| compound | space group | case | functional | result |
|---|---|---|---|---|
| LaF<sub>3</sub> (lanthanum fluoride) | Pmmn | holes | HSE06 + spin-orbit coupling | Seebeck coefficient α for a doping density of 1e+18/cm³ at 600 K 801 uV/K; Seebeck coefficient α for a doping density of 1e+19/cm³ at 600 K 603 uV/K; Seebeck coefficient α for a doping density of 1e+20/cm³ at 600 K 406 uV/K; Seebeck coefficient α for a doping density of 1e+21/cm³ at 600 K 221 uV/K |
| ScTi<sub>2</sub>N<sub>3</sub> (scandium titanium nitride) | Immm | - | r2SCAN | rate of change of the top mode's frequency with pressure 3.8 cm-1/GPa; mode Grüneisen parameter of the highest-frequency phonon 1.66; min. Grüneisen γ (modes ≥ 50 cm-1) 1.33; bulk modulus 265 GPa |
| MgMn2F6 | P42/mnm | - | r²SCAN+U and HSE06 | vibrational frequency with the highest IR intensity 412 cm^-1; integrated intensity of the strongest infrared absorption band 481 km/mol; summed IR intensity ΣI_IR 2325 km/mol; highest infrared-active longitudinal optical mode frequency 546 cm^-1 |
| In<sub>2</sub>HfS<sub>3</sub> (indium hafnium sulfide) | P2<sub>1</sub>/m | holes | HSE06 + spin-orbit coupling | Seebeck coefficient α for a doping density of 1e+18/cm³ at 900 K -30 uV/K; Seebeck coefficient α for a doping density of 1e+19/cm³ at 900 K -6 uV/K; Seebeck coefficient α for a doping density of 1e+20/cm³ at 900 K 116 uV/K |